Calculated properties

SiO₂(101) (α-cristobalite, 4.9 single silanols/nm²), band of the bend of OH bonded to Si (mixed with the Si-O stretch of OH bonded to Si; motion of the slab's own bonds; 2 modes per cell) at the reacting site before the step O-H* + HfBr4 → O-HfBr3* + HBr, computational cell 1.6 nm² in area
functional: r2SCAN+rVV10
proportion of the band due to the named motion: 59 %